PBE+D3(BJ) predicts that MoReS3Te (space group P3m1) (at 2 GPa) has a unit-cell edge length a of 3.255 angstrom, a c-axis length of 11.98 angstrom, a crystal density of 7.644 g/cm^3, an avg. NN distance r$_{NN}$ of 2.444 angstrom, a distance from molybdenum to the closest atom in its first coordination shell of 2.398 angstrom and a distance from Mo to its farthest first-shell neighbor of 2.702 angstrom. PBEsol predicts that ordered CoNiSi$_{0.5}$Ge$_{1.5}$ (space group Pm) has a V/N of 12.6 Å3/atom. LDA gives Sn2SeCTe5 (space group P3m1) (at 2 GPa) (remark: doubtful) a N(E) within ~0.2 eV of E$_F$ of 0.224 states/eV per atom. PBEsol predicts that CoNiSi4 (space group C2/m) has a N(E) within ~0.4 eV of E$_F$ of 0.200 states/eV per atom. LDA predicts that InAlSb2 (space group P3m1) has a calculated min. direct gap of 0.179 eV. LDA gives an isolated sheet of ordered GeS$_{0.5}$Se$_{0.5}$ (uniaxial ε = +1% along the shortest lattice translation) a CBM depth below vacuum of 3.54 eV. HSE06@PBE predicts that an isolated sheet of GaS (+1% in-plane uniaxial strain perpendicular to the shortest lattice vector) has a calculated min. direct gap of 3.229 eV. r²SCAN predicts that ordered ScIn$_{0.5}$Ga$_{0.5}$O$_3$ (space group R3) ([1$\bar{1}$00] axis strained by +3%, remaining dimensions unchanged) has a calculated bandgap energy of 3.70 eV. r²SCAN predicts that ordered HgS$_{0.5}$Te$_{0.5}$ (space group P4/mmm) (external pressure of 3 GPa) has a N(E) within ~0.2 eV of E$_F$ of 0.389 states/eV per atom and a ⟨v$_F$⟩ of 7.296 10⁵ m/s. RPBE gives Y2Al3BN6 (space group P3m1) a hole conductivity effective mass (directional harmonic mean) of 0.942 m₀. MS2 gives an isolated sheet of ordered W$_{0.5}$Mo$_{0.5}$S$_{1.25}$Se$_{0.75}$ (+3.6% in-plane uniaxial strain perpendicular to the shortest lattice vector) a hole conductivity effective mass (directional harmonic mean) of 2.121 m₀. PBEsol gives CdSnO3 (space group R32) (+1.5% uniaxial strain along [1-100]) a V/N of 13.0 Å3/atom. r²SCAN predicts that ordered Ge$_{2.5}$Si$_{0.5}$N$_4$ (space group R$\bar{3}$m) (-2.4% strain applied along the [1$\bar{1}$00] axis) has a calculated min. direct gap of 2.476 eV. PBEsol gives NaCl-type GaN a K$_0$ of 232 GPa. Experimentally, it has a bulk modulus of 208 GPa (NaCl type, bulk material, high-pressure phase, high-pressure X-ray diffraction). PET-OMat-S (machine-learned potential) gives Zn$_3$As$_2$ (space group Ia$\bar{3}$) ((001) plane strained biaxially by +2%) a strain energy per atom of 3.782 meV atom⁻¹ and a mean in-plane normal stress in the tension-positive convention of 1.382 GPa. PBE gives ZrTaAl$_2$ (space group P4/mmm) a crystal density of 7.527 g/cm^3, an avg. NN distance r$_{NN}$ of 2.940 angstrom, a unit-cell edge length a of 4.158 angstrom, a c-axis length of 4.162 angstrom and an average Al-site bond length (12 nearest neighbors) of 2.941 angstrom. GLLB-SC predicts that CdZn2Te3 (space group C2221) (+2.25% biaxial strain in the (100) plane, other dimensions held) has a calculated bandgap energy of 1.39 eV. PET-OMat-S (machine-learned potential) gives ordered TiGa$_{0.5}$Al$_{0.5}$ (space group Cmmm) (-0.75% strain applied along the [010] axis) (remark: without LO-TO splitting) a top zone-centre optical mode of 326 cm-1. PET-MAD-S 1.6 (machine-learned potential) predicts that HgZnPt2F12 (space group P-1) has a wavenumber of the lowest-lying optical phonon at the Brillouin zone centre (negative if imaginary) of 52.13 cm-1. PBE predicts that TiSi (space group Cmmm) has a N(E) within ~0.2 eV of E$_F$ of 0.569 states/eV per atom. MACE-MPA-0 (machine-learned potential) predicts that ordered Ge$_{0.5}$Si$_{0.5}$O$_2$ (space group I$\bar{4}$) (-1% strain applied along the [100] axis) has a strain energy per atom of 0.289 meV atom⁻¹ and a uniaxial stress (+ tensile, − compressive) of -0.560 GPa. r²SCAN gives bcc Fe a total magnetic moment per atom of 2.67 μ_B/atom. When it is measured, the saturation moment per atom is 2.22 μB (bulk). PBE gives Ta$_2$MoLi (space group Fm$\bar{3}$m) (at the lattice parameters of Ta$_2$MoZn) (remark: doubtful) a ⟨v$_F$⟩ of 3.687 10⁵ m/s. r²SCAN predicts that WSn2 (space group P6222) has a wavenumber of the lowest-lying optical phonon at the Brillouin zone centre (negative if imaginary) of 80.85 cm-1.